Computed values

C15 CaNi2 by AM05 → D(E) averaged from about 0.2 eV below to about 0.2 eV above EF 0.886 states/eV per atom
InAlAsSb (P21/m), on the lattice of InAlPSb by PBEsol → D(E) averaged from about 0.2 eV below to about 0.2 eV above EF 0.353 states/eV per atom
PdCoNiAuIn6 (Pm, No. 6), +3% biaxial strain in the (001) plane, other dimensions held by LDA → D(E) averaged from about 0.2 eV below to about 0.2 eV above EF 0.396 states/eV per atom
L10 VIr by BLYP → D(E) averaged from about 0.2 eV below to about 0.2 eV above EF 1.190 states/eV per atom, mean Fermi velocity ⟨vF⟩ 4.129 10⁵ m/s, G_Hill 98.84 GPa, Hill Young's modulus EH 261.2 GPa, elastic stiffness c11 413.4 GPa, elastic stiffness c12 116.7 GPa
Ti2CoRuSi2 (R3m, No. 160) by PBEsol+SOC → D(E) averaged from about 0.2 eV below to about 0.2 eV above EF 0.700 states/eV per atom
TiCuSi (P63/mmc, No. 194) by LDA (VWN) → D(E) averaged from about 0.2 eV below to about 0.2 eV above EF 0.431 states/eV per atom
TiWIrCu (Pm, No. 6), on the lattice of TiWNiCu by EV93 → D(E) averaged from about 0.2 eV below to about 0.2 eV above EF 0.636 states/eV per atom
RuTi2O6 (P312, No. 149), on the lattice of TaTi2O6 by PBEsol → D(E) averaged from about 0.2 eV below to about 0.2 eV above EF 0.398 states/eV per atom, spin polarization ratio near the Fermi energy -66.31 %, largest local magnetic moment (spin contribution) 1.243 μ_B
AlB2-type NbB2 by BLYP → D(E) averaged from about 0.2 eV below to about 0.2 eV above EF 0.351 states/eV per atom, mean Fermi velocity ⟨vF⟩ 7.984 10⁵ m/s
Nb3C4 (Immm, No. 71), on the lattice of Nb3B4 by r2SCAN → D(E) averaged from about 0.2 eV below to about 0.2 eV above EF 0.400 states/eV per atom, G_Hill 99.20 GPa, Hill Young's modulus EH 265.1 GPa, VRH Poisson's ratio 0.337, longitudinal sound velocity vl (polycrystalline) 7.370 km/s, S-wave velocity of the polycrystalline material 3.658 km/s
ordered Ta0.2Nb0.8Ru (P2/m, No. 10) by PBEsol → D(E) averaged from about 0.2 eV below to about 0.2 eV above EF 0.665 states/eV per atom
TaAu2 (Immm, No. 71) by vdW-DF-cx → D(E) averaged from about 0.2 eV below to about 0.2 eV above EF 0.434 states/eV per atom, mean Fermi velocity ⟨vF⟩ 4.577 10⁵ m/s